Computed values

tetragonal Hf2Al (space group I4/mcm, tetragonal) by r2SCAN => shear modulus 61 GPa, Young's modulus 156 GPa
trigonal ordered ZnTe0.8Se0.2 (space group P3m1, trigonal), (11-20) slab by the study of adsorption in HSE06+D4 (starting from r²SCAN+rVV10's structures) => adsorption energy of S by HSE06+D4 0.63 eV